Compound	Symmetry	System	Method	Frequency below which phonons contribute 50% of κL in 100 nm grains [cm-1]	Frequency below which phonons contribute 90% of κL in 100 nm grains [cm-1]
LaO2Rb	R-3m	600 K	r2SCAN	84	229
As4Hf2Ni2Rh2Ti	Pm	300 K	r2SCAN	56	104